(Ba, H) co-doped rutile TiO₂ (1 Ti-site Ba and 2 interstitial H in 16 f.u.), lowest arrangement found, stress-free, space group P1, the ideal rutile cell's axes a ≤ b by DFT (LDA) (remark: not checked against measurements; the rutile cell is partly reconstructed; the rutile cell can't hold a distortion that may lower it) => lattice constant a 4.563 Å, lattice constant b 4.723 Å, lattice constant c 2.992 Å, volume per formula unit 32.20 Å³, largest deviation of a cell angle from 90° 2.7 degrees
interstitial molecular O₂ in amorphous indium zinc oxide (In:Zn = 2:1), at a site beside a void where it rests at charge 0 as a triplet O2 molecule, with O bonded to no metal, and O bonded to Zn at 2.27 Å, Zn at 2.45 Å, Fermi level at the conduction band minimum, against O2 gas by DD-PBE0 (remark: a learned potential made the glass; not checked against measurements, and a related check on crystals missed; without dispersion; one site in one model) => formation energy (charge 0) 1.21 eV, formation energy (charge -1) 0.64 eV, formation energy (charge -2) 0.10 eV
Si(111) with one H on each top Si atom, etch step (*Si)2SiF2 + HF(g) + NH3(g) → (*Si)SiF3 + *SiH + NH3(g) (HF breaking the Si-Si back bond, with NH3 as the proton's relay; once the site has reacted with 1 HF), 1.15 nm² cell by RPBE//r²SCAN+rVV10 (remark: not checked against measurements) => co-adsorption energy of both molecules before reaction (negative if bound) -0.50 eV, reaction energy (from the separated reactants to the separated products) -0.74 eV, reaction energy (from the separated reactants to the adsorbed products, before desorption) -0.53 eV, desorption energy of the gaseous product -0.21 eV
Ru(0001) with O adatoms occupying 25% of the hcp hollow sites in a (2×2) array, reaction MoO2Cl2 → MoOCl2* + O*, 1.01 nm² cell by r²SCAN+rVV10 => Bader charge of the reacting Mo atom at the transition state 1.97 e, Bader charge of the reacting O atom at the transition state -0.89 e
interstitial N at the coherent interface of C54 TiSi2(001) with O-terminated α-quartz SiO2(0001), one solute atom per 0.59 nm², matched at 1:1 surface cells, rotated by 0.1°, SiO2 strained by -2.9% and -3.4%, with a the shortest axis and c the longest by DFT (r2SCAN) (remark: not checked against measurements; an idealized interface, with no sites tried inside the SiO2; the host has moments that may be an artifact; the conductor would break within itself first; the fracture surfaces are metastable; the bare oxygen-rich face may have a lower form) => free-surface segregation energy from an interstitial site in bulk TiSi2 (negative if bound) (solute on the TiSi2 fracture surface) -2.14 eV
[Ni(C₄H₅O₆)(H₂O)₄]⁺(aq), octahedral, triplet, ligand bound by 1 alcohol OH and 1 carboxyl O, protonated at alcohol O, carboxyl O and coordinated alcohol O; ligand, in any protonation state: L-tartrate by ωB97M-V/SMD//B3LYP-D4 with no outer waters => Wiberg bond order from Ni to the ligand's carboxyl O 0.19, Wiberg bond order from Ni to the ligand's alcohol OH 0.15, lowest Wiberg bond order from Ni to water 0.16, highest Wiberg bond order from Ni to water 0.17
OH-terminated amorphous SiO₂ (4.1 OH nm⁻²), reaction O-H* + Ru(tmm)(CO)3 → O-Ru(CO)3(tmm·H)* (Ru(tmm)(CO)3 = tricarbonyl(trimethylenemethane)ruthenium) at a full inhibitor layer of acetic acid (bound by AcOH + OH* → C2H3O2* + H2O; 3.4 per nm²), 1.45 nm² cell by optB88-vdW//r²SCAN+rVV10 (remark: not checked against measurements; an unconfirmed saddle; one patch of a glass that a learned potential made; the slab has a lower form) => transition-state energy (relative to the separated reactants) 0.94 eV, activation barrier (from the adsorbed state) 1.73 eV, shift of the transition-state energy by the inhibitor (inhibited less uninhibited surface, each at its best site) 1.04 eV
amorphous In-Ga-Zn oxide (In:Ga:Zn = 5:1:3), O atom (bonded to 2 In and 2 Zn; 3.60 Å from the defect) at interstitial H (charge -1; as H on metal; nearest metals Zn at 1.7 Å, Zn at 1.8 Å, Zn at 1.9 Å, In at 3.3 Å and In at 3.3 Å) by LAK on r²SCAN geometries (remark: such values missed their lab check; a learned potential made the glass; usually not the lowest form at this charge) => quadrupole coupling C_Q of ¹⁷O -1.76 MHz
clean β-Si₃N₄(0001) slab, N atom (bonded to 2 H and C, and to Si of the surface) of intact adsorbed aniline, coverage 0.67 per nm² by r²SCAN on r²SCAN+rVV10 geometries (remark: the surface is metastable, as it has a lower form) => Bader charge of N (ground state) -1.43 e, Bader charge of N (with the core hole, counting its charge) -1.35 e, adsorbate's gain of Bader electrons with the core hole (which overstates the charge transfer) 0.28
a-In–Ga–Zn–O with cation ratio In:Ga:Zn = 1:3:2, Zn atom (bonded to 4 O; 2.70 Å from the defect) at an O vacancy (charge 0; the missing O was bonded to 2 In and 1 Ga; nearest metals Ga at 1.6 Å, In at 1.7 Å, In at 2.2 Å, Zn at 2.7 Å and Ga at 2.7 Å) by DFT (r2SCAN) (remark: such values missed their lab check; a learned potential made the glass; the sign means little, as η is near 1) => quadrupole coupling C_Q of ⁶⁷Zn 21.5 MHz, field-gradient asymmetry η 0.93
reaction RhO(EtCp)* → RhO* + (EtCp)* on Rh(211) by harmonic transition-state theory on rev-vdW-DF2 (remark: this method missed its lab check on barriers; the saddle has no imaginary mode on a rigid slab; the barrier may be far too high, as the path may not begin at the reactant's lowest pose) => log10 of the backward rate constant in s⁻¹ (300 °C, per site at unit coverages) 9.8
the gas-phase dissociation ZnHF → ZnH + F by r²SCAN-D4//ωB97X-D3(BJ) (remark: not checked against measurements) => bond dissociation energy at 0 K 5.44 eV